Task: estimate the LAK + Landauer transport result for an C atom in an interstitial site of the asymmetric 86° (8 -9 1 5)/(4 -3 -1 -15) GB in hcp Ru (site at rank 2 of 84 in descending stability according to a machine-learned interatomic potential, solute atoms per area 0.97 nm⁻²) (remark: the same calculation in r2SCAN missed its lab check on pure metals' clean boundaries).
Answer: additional specific resistance due to the solute -0.002 fΩ m², areal resistance 0.820 fΩ m², mean probability of electron backscattering into the (8 -9 1 5) grain for incidence from that grain 54.4 %, mean probability of electron backscattering into the (4 -3 -1 -15) grain for incidence from that grain 60.4 % and G/A (Landauer) 0.7004 ×10¹⁵ S/m²

Task: estimate the PBEsol result for a freestanding (111) thin film (t = 0.2 nm) of cobalt (space group #225) (1 atom thick, at 300 K, current in the [10-1] direction) (remark: not checked against measurements).
Answer: G_ball/W (ΔE_F = -0.2 eV) 7.59 G₀/nm, G_ball/W (ΔE_F = -0.1 eV) 7.89 G₀/nm, G_ball/W (ΔE_F = +0.1 eV) 8.24 G₀/nm and G_ball/W (ΔE_F = +0.2 eV) 8.35 G₀/nm

Q: What does HSE06 (relaxed in HSE06) + transition-state theory with r²SCAN prefactors give for hydrogen interstitial defect in a-In-Zn-O, In/Zn = 1/1 (162-atom model no. 6) (remark: a learned potential made the glass; the activation energy is too high, to judge by measurements; the highest saddle's energy is only estimated)?
A: The base-10 logarithm of the defect diffusivity in cm²/s at 100 °C in the +1 charge state is -16.0, the base-10 logarithm of the defect diffusivity in cm²/s at 200 °C in the +1 charge state is -13.0, the base-10 logarithm of the defect diffusivity in cm²/s at 300 °C in the +1 charge state is -11.2 and the base-10 logarithm of the defect diffusivity in cm²/s at 400 °C in the +1 charge state is -9.9.

Task: estimate the RPBE result for an Al-N3 dangling bond near the polar Al0.25Ga0.75N/Si3N4 interfaces (0.7 Å into the Al0.25Ga0.75N from interface 1, the metal face, (0001), of Al0.25Ga0.75N against Si3N4, total charge 0, reaction: Al-H + H′2 → Al-H′ + HH′) (remark: one path at one site in one model; not checked against measurements).
Answer: energy of the final state relative to the initial state 0.00 eV

Q: What does HSE06 on r²SCAN geometries give for interstitial H (charge 0; as H on metal; nearest metals Ga at 2.2 Å, In at 2.8 Å, Ga at 2.8 Å, Ga at 3.0 Å and Ga at 3.1 Å) in amorphous In-Ga-O with In:Ga = 1:5 (remark: not checked against measurements; a learned potential made the glass; the structure isn't a minimum in HSE06; this form is never the stable one in HSE06)?
A: The standard deviation of the complete electron paramagnetic resonance line shape from hyperfine coupling to indium, gallium and hydrogen nuclei is 24.7 mT, the square root of the second central moment of the full EPR spectrum due to In, Ga and H hyperfine interactions without the nucleus contributing most is 8.3 mT and the spin PR (fraction of the ~180-atom supercell) is 0.015.

Q: What does r²SCAN-D4//ωB97X-D3(BJ) give for the gas-phase ion-pair formation e⁻ + C2F5CN → CF2CN⁻ + CF3⁺ + e⁻ (parent molecule: pentafluoropropionitrile) (remark: not checked against measurements)?
A: The thermochemical threshold E_th(0 K) is 10.66 eV.

Q: What does PBE0-D3(BJ) give for gaseous ScCp2(NH2)?
A: The minimum Sc-C distance from the central atom to a ligand is 2.470 angstrom, the longest Sc-C bond length, centre to ligand is 2.485 angstrom, the Sc-N bond length (central atom to ligand) is 2.002 angstrom, the q_IAO of the central Sc is 1.30 e and the atoms-in-molecules (AIM) charge of the central Sc atom is 1.86 e.

Q: What does r²SCAN+rVV10 give for BaTiO3 perovskite ((111) film clamped to the lattice of SrRuO3, space group R3m, pseudocubic axes a ≤ b ≤ c) (remark: not checked against measurements; the cell is polar, so this may be a frozen ferroelectric's response)?
A: The ionic contribution to the polarization based on formal charges is 18.8 μC/cm².

Q: What does rev-vdW-DF2 give for substitutional Ge at a site 4.6 Å below the Ta(110) surface?
A: The height of Ge relative to the top atomic plane of the clean surface is -4.58 angstrom, the Ge displacement from the ideal lattice site is 0.01 angstrom, the distance from the germanium atom to its nearest tantalum neighbor is 2.86 angstrom, the Ge Bader charge is -0.90 e and the maximum displacement of the host atoms is 0.05 angstrom.

Task: estimate the B2GP-PLYP-D3(BJ)//ωB97X-D3(BJ) result for the gas-phase dissociative ionization e⁻ + AcOMe → CH3C(O)OCH2⁺ + H + 2 e⁻ (parent molecule: methyl acetate) (remark: this method's mean absolute error is over its lab check's limit).
Answer: thermochemical threshold E_th(0 K) 11.23 eV

Task: estimate the a collision-limit estimate on ωB97M(2)//PBE0-D3(BJ) result for the gas-phase reaction Zn(CH2Ph)Cl → ZnCl + CH2Ph (remark: not checked against measurements).
Answer: log10 of an upper bound on the high-pressure rate constant in s⁻¹ at 200 °C -10.8, log10 of an upper bound on the high-pressure rate constant in s⁻¹ at 300 °C -5.7 and log10 of an upper bound on the high-pressure rate constant in s⁻¹ at 400 °C -2.1

Q: What does rev-vdW-DF2 give for AlH(CH3)2Br* decomposition to AlH(CH3)Br* + CH3* on an Al-terminated γ-TiAl(110) slab (remark: this method missed its lab check; a bond is so stretched that an adsorbate may be little more than its pieces; further bonds break past the saddle)?
A: The forward activation barrier from the adsorbed reactant is 0.31 eV.

Q: What does scalar-relativistic Hartree-Fock give for an isolated pair of neutral Ne and Pt atoms (lowest electronic state found, spin-unrestricted) (remark: unlike r2SCAN's)?
A: The difference between the numbers of majority- and minority-spin electrons at 1.8 Å is 2.

Task: estimate the LAK result for NiRhP (space group #129) (r2SCAN-relaxed structure).
Answer: G/A (ballistic) across (001) 0.224 ×10¹⁵ S/m², G/A (ballistic) across (100) 0.247 ×10¹⁵ S/m², G/A (ballistic) across (110) 0.239 ×10¹⁵ S/m², G/A (ballistic) across (101) 0.236 ×10¹⁵ S/m² and G/A (ballistic) across (111) 0.235 ×10¹⁵ S/m²

Q: What does transition-state theory on HSE06-D3(BJ)//r²SCAN+rVV10 give for the reaction GeH4(g) + Cl* → H* + GeH3Cl(g) (exchange with a surface group; the two bonds swap partners) at a surface Si atom on Si(001)-2x1:Cl containing one Ge atom in the subsurface position right below the reaction site (cell cross-section 2.36 nm² parallel to the surface) (remark: not checked against measurements)?
A: The common logarithm of the barrier-crossing frequency per free site, in s⁻¹, from the gas at 1 Torr and 400 °C is -8.2, the common logarithm of the barrier-crossing frequency per free site, in s⁻¹, from the gas at 1 Torr and 600 °C is -5.5, the common logarithm of the barrier-crossing frequency per free site, in s⁻¹, from the gas at 1 Torr and 800 °C is -3.9 and the common logarithm of the barrier-crossing frequency per free site, in s⁻¹, from the gas at 1 Torr and 1000 °C is -2.7.

Task: estimate the r2SCAN result for a Zn atom (bonded to 4 O; 3.74 Å from the defect) at interstitial H (charge -1; as a hydroxyl; nearest metals Ga at 2.4 Å, Zn at 2.5 Å, Ga at 3.1 Å, Ga at 3.6 Å and Zn at 3.6 Å) in low-density a-InGaZnO4 model with ρ = 5.24 g·cm⁻³ (remark: not checked against measurements; a learned potential made the glass; it may ionize in a larger cell; metals trap two of the electrons, and in HSE06 such forms are almost never as stable as charge +1; includes a lasting rearrangement of the glass; without the cell's charged background, about 0.2 eV higher per unit of positive charge; with the core hole its sign may differ).
Answer: Zn 1s binding energy shift in the initial-state approximation, relative to the Zn mean in the pristine film -0.36 eV and initial-state chemical shift of the Zn 1s XPS binding energy from the same atom's defect-free value -0.27 eV

Q: What does a collision-limit estimate on r²SCAN-D4//PBE0-D3(BJ) with Lindemann falloff give for the gas-phase reaction PtF5 → PtF4 + F (remark: not checked against measurements; spin-orbit coupling is treated only roughly)?
A: The decadic logarithm of the maximum rate coefficient in s⁻¹ at 300 °C in 100 Pa of N2 is 0.6.

Q: What does rev-vdW-DF2 with HSE06 band edges give for a sodium interstitial defect in magnesium oxide (chemical potentials referenced to the elemental phases) (remark: a lower state may be missing; not checked against measurements)?
A: The formation energy with the Fermi level at midgap is 6.57 eV and the stable charge state q at midgap E_F is 1 e.

Q: What does PBEsol give for a single iridium adatom on iridium (111) with tantalum on a quarter of the top-layer lattice sites (remark: the same calculation in r2SCAN+rVV10 missed its lab check on metal adatoms; the added element's arrangement is assumed)?
A: The E_ad, free-atom reference (negative for exothermic adsorption) is -6.722 eV.

Task: estimate the HSE06 ΔSCF result for an N atom (bonded to 1 Al at 1.90 Å and 3 Ga at 1.92 to 1.99 Å; 2.3 Å from the defect's centre; 6.2 Å into the Al0.25Ga0.75N from the interface at the Ga face (0001) of GaN) at interstitial H (charge -1; 4.8 Å into the Al0.25Ga0.75N from the interface at the Ga face (0001) of GaN) in a stack of pseudomorphic Al0.25Ga0.75N/GaN(0001) (remark: atoms' shifts narrowly missed their lab check; one small model of the interface; the alloy is an ordered stand-in; includes this model's interface dipole).
Answer: N 1s binding energy shift referenced to the average in the interior of defect-free GaN -0.62 eV

Q: What does RPBE on r²SCAN+rVV10 geometries give for a single W atom on unsupported pristine monolayer hexagonal BN at 6% equibiaxial tensile strain (remark: the same calculation in r2SCAN+rVV10 missed its lab check)?
A: The −ΔE_ads at the most stable site, relative to the free atom is -0.01 eV and the E_TS (through-sheet penetration, free atom = 0) is 2.21 eV.

Q: What does r²SCAN+rVV10 give for a shorted capacitor of polar (Pca21) Hf0.5Zr0.5O2 (111) between Rh(111) electrodes (8 cation planes thick, ordered alloy, fcc Rh strained to fit the film, abrupt single-domain model, polarization counted from cubic fluorite, planes counted from the interface that the polarization points away from) (remark: not checked against measurements)?
A: The out-of-plane component of the cation–anion relative polar displacement for cation layer 7 is 0.17 angstrom and the out-of-plane component of the cation–anion relative polar displacement for cation layer 8 is 0.23 angstrom.

Q: What does r²SCAN ΔSCF on r²SCAN+rVV10 geometries give for a C atom (bonded to 3 H and Si; one of 3 alike) of intact adsorbed SiMe3(OEt) on clean Mo(110) surface (θ = 0.89 nm⁻²) (remark: its lab check passed, but had no case like this; the hole is probably overscreened in this small cell; a charge-transfer final state, so the main line may lie higher)?
A: The Fermi-referenced C 1s XPS binding energy calibrated to a single measured peak is 285.46 eV.

Task: estimate the B3LYP-D4/C-PCM result for F⁻-mediated splitting of Si(NH2)3-NHSi(CH3)3 (SiCN model cluster) at its Si–N bond under aqueous conditions (explicit solvation by 3 further H2O, 1 mol dm⁻³ etchant, by an associative mechanism) (remark: this method missed its lab check; ωB97M-V's Si-N barriers are far below those from measured etch rates).
Answer: Gibbs free energy at 25 °C of the upper point relative to the lower point (points taken from the ωB97M-V barrier) 93.5 kJ mol⁻¹